First-principles data

Formula & Symmetry & Case & Functional & Remark & Result \\
\hline
cobalt metal (Co) & Im-3m & - & MACE-MPA-0 (machine-learned potential) & doubtful: the cell is unstable against strain in DFT & stiffness matrix element C11 196.3 GPa; stiffness matrix element C12 209.2 GPa; stiffness matrix element C44 162.8 GPa \\
Cd1 F1 Mg1 N1 & P3m1 & -1.5% (0001) biaxial strain & PBEsol & - & computed E$_{g}$ 0.00 eV \\